Simulation summary

- isolated slab with 5 metal-atom layers built from bulk non-polar Pbcn Hf0.5Zr0.5O2 in the (111) orientation, Miller indices referred to a 4.9 × 5.7 × 5.2 Å cell, alternating Hf and Zr planes, 2 H2O adsorbed per 48 Å² cell on each surface: one-shot HSE06 on r2SCAN+rVV10 orbitals and geometries (remark: not checked against measurements; sensitive to the arrangement of H; the k-mesh can miss a band edge) EA (bulk band edge, higher-vacuum-level surface) 2.17 eV, electron affinity χ of the lower-E_vac face, referenced to the bulk conduction band minimum 2.00 eV
- rutile SnO2 in P42/mnm, Al on Sn's site, charge +1, spin 1, about C1 symmetry, nucleus: Sn with 6 O at 2.06 to 2.08 Å, 4.67 Å from the atom with the most spin: HSE06 (remark: the isotropic part lacks core polarization) smallest-magnitude ¹¹⁹Sn A-tensor principal component 10.4 MHz, A(¹¹⁹Sn) principal value (middle in magnitude) 12.3 MHz, largest-magnitude ¹¹⁹Sn A-tensor principal component 12.3 MHz
- gallium nitride (GaN) in P6_3mc, No. 186, Cu on an interstitial site at the growth-type I1 stacking fault on (0001), charge state +1: r2SCAN (remark: not checked against measurements) minimum segregation energy over sites in the planar fault, for the side of the polar fault on which the defect has the lower energy, negative if bound to the fault -0.090 eV
- gas-phase dissociative ionization e⁻ + GaF3(py) → GaF3 + pyridine⁺ + 2 e⁻, py: pyridine: r2SCAN-D4//ωB97X-D3(BJ) (remark: not checked against measurements) thermochemical onset at 0 K 10.60 eV
- aqueous cleavage of the Si-O bond of Si-OH at a corner of the cube Si8O12, whose other corners bear H (a cluster model of SiO2) by HF2⁻, associative attack at 1 molar etchant, with 3 more water molecules included explicitly: r2SCAN-D4/SMD//B3LYP-D4 (remark: this method missed its lab check) reactant-complex free energy at 25 °C, referenced to the free reactants 13.2 kJ mol⁻¹, ΔGIM relative to the sum of the isolated reactants (adduct intermediate, T = 25 °C) 2.7 kJ mol⁻¹, ΔG of TS2 vs. separated reactants (Si–O cleavage, 25 °C) 52.9 kJ mol⁻¹, relative free energy of the product complex (PC) at 25 °C, with the sum of the isolated reactants set to zero -27.3 kJ mol⁻¹
- conversion of surface-bound Sc(C5H5)2Cl and AlI3 into surface-bound Sc(C5H5)2 and AlClI3 on the Al3Sc(111) slab with mixed Al/Sc termination: r2SCAN+rVV10//rev-vdW-DF2 (remark: this method puts whole depositions too far uphill) energy of reaction with all species adsorbed separately 0.76 eV
- InNiLa in P-62m, No. 189, r2SCAN-relaxed structure: r2SCAN + Boltzmann transport with a constant mean free path (remark: this method missed its lab check; so anisotropic that a polycrystal's value can lie far from the mean) low-field ordinary Hall constant at 295 K for a field applied along the a direction (positive if hole-like) 1.42 ×10⁻¹⁰ m³/C, weak-field ordinary Hall constant at 295 K for a c-axis field (positive if hole-like) 6.36 ×10⁻¹⁰ m³/C, low-field ordinary Hall constant at 295 K, averaged over field directions (positive if hole-like) 3.07 ×10⁻¹⁰ m³/C
- the fcc Rh(111) / C40 NbSi2(0001) junction, listed from the bottom up, matched at 3:1 surface cells, strained by up to 1.5%, close-packed rows parallel: RPBE (remark: the same calculation in r2SCAN missed its lab check; an idealized interface) Wad of the Rh/NbSi2 interface with Rh below 4.31 J/m^2
- decomposition of chemisorbed or physisorbed CH3CHCH2 to surface-bound CH3CCH2 and H on Al/Rh-terminated RhAl(110): harmonic transition-state theory on r2SCAN+rVV10//rev-vdW-DF2 (remark: the same calculation in rev-vdW-DF2 missed its lab check on barriers) log₁₀ of the forward rate constant kf (s⁻¹) at 200 °C 5.4, log₁₀ of the forward rate constant kf (s⁻¹) at 300 °C 6.6, log₁₀ of the forward rate constant kf (s⁻¹) at 400 °C 7.5, log10 of the reverse reaction rate per site in s⁻¹ at unit coverages and 300 °C 8.7, log10 of the reaction probability per incident gas molecule at 300 °C -0.6
- L12 AgPt3 in Pm-3m, No. 221: RPBE + Boltzmann transport (remark: the same calculation in r2SCAN missed its lab check) resistivity due to electron-phonon scattering at 295 K 9.88 micro-ohm cm, resistivity due to electron-phonon scattering at 373 K 12.4 micro-ohm cm, resistivity due to electron-phonon scattering at 673 K 21.4 micro-ohm cm
- zinc-blende SiGe in F-43m, B on Ge's site next to a vacancy of Si, an ordered alloy, charge -1, spin 1, about C3v symmetry, nucleus: Si with 4 Ge at 2.40 to 2.42 Å, 2.42 Å from the atom with the most spin, mean of 6 alike: r2SCAN on HSE06 geometries (remark: the ground state is unsure; the isotropic part lacks core polarization) ²⁹Si Fermi contact term -17.2 MHz, ²⁹Si anisotropic HFCC A_aniso (A∥ = A_iso + 2A_aniso) -3.09 MHz
- H-passivated Si(111) (one H per top-layer Si) after substitution of Cl for H at 2.6 nm⁻², recoil ejection of SiCl from the surface, one run with SiCl recoiling as a unit at an initial 9.603 eV along the outward normal, bound to the surface by 3 Si–Si bonds, its Si starting 2.08 Å below the uppermost atom, 1.15 nm² supercell at 0 K: r2SCAN molecular dynamics SiCl center-of-mass kinetic energy along the surface normal at 9.69 fs 8.68 eV, SiCl center-of-mass kinetic energy along the surface normal at 20.19 fs 6.51 eV, SiCl center-of-mass kinetic energy along the surface normal at 33.98 fs 3.98 eV, SiCl center-of-mass kinetic energy along the surface normal at 49.37 fs 2.62 eV, SiCl center-of-mass kinetic energy along the surface normal at 69.17 fs 1.67 eV, SiCl center-of-mass kinetic energy along the surface normal at 93.37 fs 1.02 eV
- amorphous Si3N4 with 4.3 NH2 and 4.3 NH per nm², bis(ethylcyclopentadienyl)ruthenium adsorbed on a full inhibitor layer of HCOOH (bound by HCOOH + NH2* → CHO2* + NH3; 4.3 per nm²), 1.16 nm² cell, gas at 10 Pa: transition-state theory on optB88-vdW//r2SCAN+rVV10 (remark: not checked against measurements; one patch of a glass that a learned potential made; the slab has a lower form; with estimated vibrations) common logarithm of the fraction of sites occupied by the intact molecule at equilibrium at 250 °C, disregarding reactions -2.5
- OsTiGe in Ima2, No. 46, r2SCAN-optimized geometry with lattice parameters c < a < b: HSE06 average Fermi velocity 3.59 ×10⁵ m/s
- the gas-phase dissociative ionization e⁻ + Pb(OH)4 → Pb(OH)3⁺ + OH + 2 e⁻: PBE0-D3(BJ)//ωB97X-D3(BJ) (remark: not checked against measurements) thermochemical onset at 0 K 11.05 eV
- the reaction TiBr3* → TiBr2* + Br* on Si-terminated C49-TiSi2(021) (axes a < c < b): harmonic transition-state theory on rev-vdW-DF2 (remark: this method missed its lab check on barriers; the surface itself rearranges) log₁₀ of the forward rate constant kf (s⁻¹) at 200 °C 7.9, log₁₀ of the forward rate constant kf (s⁻¹) at 300 °C 8.8, log₁₀ of the forward rate constant kf (s⁻¹) at 400 °C 9.4
- clean Cu(111) surface, Si atom (in H2ISi; bonded to 2 H and I, and to 3 Cu of the surface) of reacted SiH2I2 (split into H2ISi (on Cu) and I (on Cu)), θ = 1.14 nm⁻²: PBEsol ΔSCF on r2SCAN+rVV10 geometries (remark: its lab check passed, but had no case like this; other products may be lower) Si 2p3/2 core-level binding energy relative to EF (calibrated against one experimental peak) 99.98 eV
- SiHOC(CH3)(CHC(CH3)(O)) adsorbed on Si-terminated MnP-type RhSi(011) (axes b < a < c): rev-vdW-DF2 minimum bond length from adsorbed-species oxygen to surface silicon 1.70 Å, minimum bond length from adsorbed-species carbon to surface silicon 1.97 Å, minimum bond length from adsorbed-species silicon to surface rhodium 2.31 Å, maximum C-C bond length within the adsorbate 1.52 Å, max. C-O bond length (adsorbate) 1.44 Å, intra-adsorbate O–Si bond length 1.65 Å
- Ir in Fm-3m, in tension along [221], other stresses relaxed: r2SCAN (remark: past the first instability in r2SCAN) energy relative to the unstrained structure at 7.5% tensile strain 123.4 meV atom⁻¹, energy relative to the unstrained structure at 8.8% tensile strain 159.4 meV atom⁻¹, energy relative to the unstrained structure at 10% tensile strain 196.6 meV atom⁻¹, energy relative to the unstrained structure at 11.2% tensile strain 233.7 meV atom⁻¹, energy relative to the unstrained structure at 12.5% tensile strain 268.9 meV atom⁻¹
- Mn-doped m-Hf0.5Zr0.5O2 (P21/c), 6.25 cat% Mn, with 3.12% compensating O vacancies, 0 GPa, Hf15Zr15Mn2O62 quasirandom supercell, single configuration: LDA (remark: not checked against measurements) energy above the polar orthorhombic phase (Pca2_1) -40.9 meV per formula unit
- TiCl4 adsorbed on hydroxylated monoclinic ZrO2(-111), with 4.5 bridging OH per nm², coverage 0.75 per nm², intact: RPA+rSE@PBEsol//r2SCAN+rVV10 (remark: not checked against measurements; a bond of the surface opens) adsorbate binding energy Eb (more negative = stronger binding) -2.84 eV
- amorphous In-Ga-Zn oxide (In:Ga:Zn = 4:2:3), O atom (bonded to 1 Ga and 2 Zn; 3.87 Å from the defect) at interstitial H (charge -1; as H on metal; nearest metals Ga at 1.8 Å, In at 1.8 Å, Zn at 2.5 Å, In at 2.8 Å and Ga at 2.8 Å): LAK on r2SCAN geometries (remark: such values missed their lab check; a learned potential made the glass; usually not the lowest form at this charge) oxygen-17 quadrupolar coupling C_Q 4.67 MHz
- gaseous Se(NH2)(OiPr), name: amido(isopropoxo)selenium: PBE0-D3(BJ)//ωB97X-D3(BJ) (remark: not checked against measurements; the ion is at best metastable) IP_ad 7.82 eV
- amorphous HfO2 with 6.7 F per nm², reaction F* + BuSH → SBu* + HF (BuSH = butanethiol), 1.19 nm² cell, gas at 10 Pa: transition-state theory on optB88-vdW//r2SCAN+rVV10 (remark: r2SCAN+rVV10 missed its lab check on sticking probabilities; one patch of a glass that a learned potential made; the slab has a lower form) log10 of the reactive uptake coefficient at 250 °C -9.5